DFT results

rhombohedral perovskite lanthanum aluminate, Au(i) defect, atoms exchanged with reservoirs of the pure elements by DFT-HSE06 (remark: a lower state may be missing; not checked against measurements) → formation energy with the Fermi level at midgap 9.35 eV, equilibrium charge state for a mid-gap Fermi level 1 e, formation energy at the VBM for charge state +3 2.54 eV, formation energy at the VBM for charge state +2 4.51 eV, formation energy at the VBM for charge state +1 6.61 eV
Al2SbAs (P-4m2), Au(i) defect, chemically ordered alloy, elemental reservoirs (Δμ_i = 0 for all species) by rev-vdW-DF2 with HSE06 band edges (remark: a lower state may be missing; not checked against measurements) → formation energy with the Fermi level at midgap 1.54 eV, equilibrium charge state for a mid-gap Fermi level 1 e
Aurivillius-phase SrBi2Ta2O9 (Cmc21), Si on Sr's site, with the pure elements as reservoirs by r2SCAN with HSE06 band edges (remark: not checked against measurements) → formation energy with the Fermi level at midgap 2.05 eV, equilibrium charge state for a mid-gap Fermi level 2 e
tetragonal germanium dioxide, Be(Ge) defect, atoms exchanged with reservoirs of the pure elements by DFT-HSE06 (remark: not checked against measurements) → formation energy with the Fermi level at midgap 1.62 eV, equilibrium charge state for a mid-gap Fermi level -2 e, formation energy at the VBM for charge state 0 3.62 eV, formation energy at the VBM for charge state -1 4.42 eV, formation energy at the VBM for charge state -2 5.40 eV
BiSbTe3 (P2/m), Sc on Sb's site, an ordered alloy, with the pure elements as reservoirs by r2SCAN+rVV10 with HSE06 band edges (remark: an unsure finite-size correction; not checked against measurements) → formation energy with the Fermi level at midgap -3.11 eV, equilibrium charge state for a mid-gap Fermi level 0.00 e
cristobalite-like germanium diselenide (I-42d), Ag(i) defect, atoms exchanged with reservoirs of the pure elements by DFT-HSE06 (remark: a lower state may be missing; not checked against measurements) → formation energy with the Fermi level at midgap 0.13 eV, equilibrium charge state for a mid-gap Fermi level 1 e, formation energy at the VBM for charge state +1 -1.09 eV, formation energy at the VBM for charge state -1 2.86 eV
InAlP2 (P-4m2), Mg(i) defect, atoms exchanged with reservoirs of the pure elements by rev-vdW-DF2 with HSE06 band edges (remark: a lower state may be missing; not checked against measurements) → formation energy with the Fermi level at midgap 1.19 eV, equilibrium charge state for a mid-gap Fermi level 2 e
HfZrO4 (HZO) (P2_1), Ar(i) defect, chemically ordered alloy, elemental reservoirs (Δμ_i = 0 for all species) by rev-vdW-DF2 with HSE06 band edges (remark: a lower state may be missing; not checked against measurements) → formation energy with the Fermi level at midgap 6.70 eV, equilibrium charge state for a mid-gap Fermi level 0.00 e
zinc-blende GaSb (F-43m), interstitial Co, with the pure elements as reservoirs by r2SCAN+rVV10 with HSE06 band edges (remark: an unsure finite-size correction; a lower state may be missing; not checked against measurements) → formation energy with the Fermi level at midgap 1.87 eV, equilibrium charge state for a mid-gap Fermi level 1 e
Zn4SeS3 (P-43m), Ce(Zn) defect, chemically ordered alloy, elemental reservoirs (Δμ_i = 0 for all species) by r2SCAN with HSE06 band edges (remark: not checked against measurements) → formation energy with the Fermi level at midgap -1.51 eV, equilibrium charge state for a mid-gap Fermi level 1 e
InSb (indium antimonide), Pt(i) defect, atoms exchanged with reservoirs of the pure elements by r2SCAN+rVV10 with HSE06 band edges (remark: an unsure finite-size correction; a lower state may be missing; not checked against measurements) → formation energy with the Fermi level at midgap 1.00 eV, equilibrium charge state for a mid-gap Fermi level 0.00 e
Si2CN4 (silicon carbodiimide nitride) (Aea2), Fe(i) defect, atoms exchanged with reservoirs of the pure elements by rev-vdW-DF2 with HSE06 band edges (remark: a lower state may be missing; not checked against measurements) → formation energy with the Fermi level at midgap 2.81 eV, equilibrium charge state for a mid-gap Fermi level 0.00 e
ordered inverse spinel zinc orthostannate (P4_122), Sc(Zn) defect, at the 4a Wyckoff position, CN = 6 (O), d_avg = 2.13 Å, Δμ_i = 0 for all exchanged species, referenced to the pure elements by r2SCAN with HSE06 band edges (remark: not checked against measurements) → formation energy with the Fermi level at midgap -5.99 eV, equilibrium charge state for a mid-gap Fermi level 1 e
monoclinic As2Se3 (P21/c), Au on As's site, on the 4e site with 3 Se neighbours at a mean 2.43 Å, with the pure elements as reservoirs by rev-vdW-DF2 with HSE06 band edges (remark: not checked against measurements) → formation energy with the Fermi level at midgap 1.46 eV, equilibrium charge state for a mid-gap Fermi level -1 e
ZnO (zinc oxide), B(O) defect, atoms exchanged with reservoirs of the pure elements by rev-vdW-DF2 with HSE06 band edges (remark: an unsure finite-size correction; not checked against measurements) → formation energy with the Fermi level at midgap 2.42 eV, equilibrium charge state for a mid-gap Fermi level 3 e
luzonite-type Ga3AlAs4, Cd(Al) defect, chemically ordered alloy, elemental reservoirs (Δμ_i = 0 for all species) by DFT-HSE06 (remark: not checked against measurements) → formation energy with the Fermi level at midgap 1.30 eV, equilibrium charge state for a mid-gap Fermi level -1 e, formation energy at the VBM for charge state 0 1.90 eV, formation energy at the VBM for charge state -1 2.13 eV
Ge4Se3S (P-1), Bi on Ge's site, an ordered alloy, on the 2i site with 1 S + 2 Se neighbours at a mean 2.53 Å, with the pure elements as reservoirs by rev-vdW-DF2 with HSE06 band edges (remark: not checked against measurements) → formation energy with the Fermi level at midgap 0.42 eV, equilibrium charge state for a mid-gap Fermi level 1 e
galena (lead sulfide) (Fm-3m), Ru(Pb) defect, atoms exchanged with reservoirs of the pure elements by rev-vdW-DF2 with HSE06 band edges (remark: not checked against measurements) → formation energy with the Fermi level at midgap 2.58 eV, equilibrium charge state for a mid-gap Fermi level 1 e
GaAlSb2 (P-4m2), Pb(Ga) defect, chemically ordered alloy, elemental reservoirs (Δμ_i = 0 for all species) by r2SCAN+rVV10 with HSE06 band edges (remark: not checked against measurements) → formation energy with the Fermi level at midgap 1.13 eV, equilibrium charge state for a mid-gap Fermi level 1 e
rhombohedral antimony telluride, Au(Sb) defect, atoms exchanged with reservoirs of the pure elements by rev-vdW-DF2 with HSE06 band edges (remark: an unsure finite-size correction; not checked against measurements) → formation energy with the Fermi level at midgap 0.29 eV, equilibrium charge state for a mid-gap Fermi level -2 e
zinc-blende CdTe (F-43m), Cr on Cd's site, with the pure elements as reservoirs by r2SCAN+rVV10 with HSE06 band edges (remark: not checked against measurements) → formation energy with the Fermi level at midgap 1.17 eV, equilibrium charge state for a mid-gap Fermi level 0.00 e
tetragonal PbTiO3 (P4mm), interstitial Ag, with the pure elements as reservoirs by DFT-HSE06 (remark: a lower state may be missing; not checked against measurements) → formation energy with the Fermi level at midgap 3.31 eV, equilibrium charge state for a mid-gap Fermi level 1 e, formation energy at the VBM for charge state +3 0.66 eV, formation energy at the VBM for charge state +1 1.76 eV
MgZnO2 (Pmc21), Mn on Zn's site, an ordered alloy, with the pure elements as reservoirs by DFT-HSE06 (remark: a hybrid suits this metal reservoir poorly; not checked against measurements) → formation energy with the Fermi level at midgap -1.11 eV, equilibrium charge state for a mid-gap Fermi level 0.00 e, formation energy at the VBM for charge state +2 -3.16 eV, formation energy at the VBM for charge state +1 -2.73 eV, formation energy at the VBM for charge state 0 -1.11 eV
GaAl3P4 (P-43m), Zn(Al) defect, chemically ordered alloy, elemental reservoirs (Δμ_i = 0 for all species) by r2SCAN with HSE06 band edges (remark: not checked against measurements) → formation energy with the Fermi level at midgap 1.13 eV, equilibrium charge state for a mid-gap Fermi level -1 e
MgZn7Se8 (F-43m), Na(Zn) defect, ordered alloy, Wyckoff 24g, coordinated by 4 Se at an average 2.46 Å, chemical potentials set to the elemental phases (all Δμ = 0) by DFT-HSE06 (remark: a lower state may be missing; not checked against measurements) → formation energy with the Fermi level at midgap 0.62 eV, equilibrium charge state for a mid-gap Fermi level -1 e, formation energy at the VBM for charge state -1 1.87 eV
magnesium aluminate spinel (Fd-3m), Sr(Al) defect, atoms exchanged with reservoirs of the pure elements by rev-vdW-DF2 with HSE06 band edges (remark: not converged with the cell's size; not checked against measurements) → formation energy with the Fermi level at midgap 4.53 eV, equilibrium charge state for a mid-gap Fermi level -1 e
cubic dysprosia, Pt-on-Dy substitution, 24d Wyckoff site, 6-fold oxygen coordination, average distance 2.28 Å, chemical potentials equal to those of the pure elements by DFT-HSE06 (remark: a hybrid suits this metal reservoir poorly; the guest's 4f shell is frozen; not checked against measurements) → formation energy with the Fermi level at midgap 9.35 eV, equilibrium charge state for a mid-gap Fermi level -1 e, formation energy at the VBM for charge state +3 5.75 eV, formation energy at the VBM for charge state +2 5.82 eV, formation energy at the VBM for charge state +1 6.80 eV, formation energy at the VBM for charge state -1 12.08 eV
Ga3AlP4 (P-43m), Fe(i) defect, chemically ordered alloy, elemental reservoirs (Δμ_i = 0 for all species) by rev-vdW-DF2 with HSE06 band edges (remark: a lower state may be missing; not checked against measurements) → formation energy with the Fermi level at midgap 2.51 eV, equilibrium charge state for a mid-gap Fermi level 1 e
Al7BN8 (Cm), Pb(B) defect, chemically ordered alloy, elemental reservoirs (Δμ_i = 0 for all species) by rev-vdW-DF2 with HSE06 band edges (remark: not converged with the cell's size; not checked against measurements) → formation energy with the Fermi level at midgap 3.77 eV, equilibrium charge state for a mid-gap Fermi level 1 e
α-tellurium dioxide, Ba(Te) defect, atoms exchanged with reservoirs of the pure elements by rev-vdW-DF2 with HSE06 band edges (remark: not checked against measurements) → formation energy with the Fermi level at midgap -4.11 eV, equilibrium charge state for a mid-gap Fermi level -2 e
orthorhombic lead zirconate, Ru(i) defect, atoms exchanged with reservoirs of the pure elements by rev-vdW-DF2 with HSE06 band edges (remark: a lower state may be missing; not checked against measurements) → formation energy with the Fermi level at midgap 2.80 eV, equilibrium charge state for a mid-gap Fermi level 1 e
MgZnSe2 (P-4m2), Mn on Zn's site, an ordered alloy, with the pure elements as reservoirs by DFT-HSE06 (remark: a hybrid suits this metal reservoir poorly; not checked against measurements) → formation energy with the Fermi level at midgap -0.87 eV, equilibrium charge state for a mid-gap Fermi level 0.00 e, formation energy at the VBM for charge state 0 -0.87 eV